HSE03+SOC run on Rb2TaF2Br4 [C2/m], (110) surface, 17.8 Å film finished: computed band-gap energy = 0.00 eV
HSE06 run on GdAl2Si2 [P-3m1] finished: computed band-gap energy = 0.00 eV
HISS+SOC run on ordered Ga0.6Al0.4P0.2Sb0.8(11-20) surface [No. 160], film thickness 8.5 Å finished: computed band-gap energy = 1.50 eV
HSE06 run on CaCuBi(110) surface [No. 216], film thickness 7.0 Å finished: computed band-gap energy = 0.70 eV
HSE06 run on CsRbInBr5 [Pmmm] finished: computed band-gap energy = 3.00 eV
HISS run on In2HfCl2Br4 [C2/m], (001) surface, 11.9 Å film finished: computed band-gap energy = 4.11 eV
PBEsol run on RbLiZnO2 [C2/m], (100) surface, 14.3 Å film finished: computed band-gap energy = 1.74 eV
HSE06 run on SrLa3Zn2(101) surface [No. 123], film thickness 14.5 Å finished: computed band-gap energy = 0.00 eV
HSE06 run on LiVTiSe4(010) surface [No. 8], film thickness 3.5 Å finished: computed band-gap energy = 1.82 eV
HSE06 run on BaScAuS3 [No. 63] finished: computed band-gap energy = 2.01 eV
r2SCAN run on TaPt5(010) surface [No. 12], film thickness 7.8 Å finished: computed band-gap energy = 0.00 eV
HISS run on SrCO3 [No. 40] finished: computed band-gap energy = 7.46 eV
HSE06 run on NiPt(11-20) surface [No. 156], film thickness 6.7 Å finished: computed band-gap energy = 0.00 eV; vs measured: bulk Pt0.5Ni0.5 (alloy, disordered fcc, Fm-3m): band gap 0 eV (a metal, no gap)
HSE06 run on Pb4MgSe4S [No. 79] finished: computed band-gap energy = 1.42 eV
HISS run on Cs2TeI4(101) surface [No. 139], film thickness 19.3 Å finished: computed band-gap energy = 2.86 eV
PBEsol run on Mg2In3(10-11) surface [No. 166], film thickness 11.5 Å finished: computed band-gap energy = 0.00 eV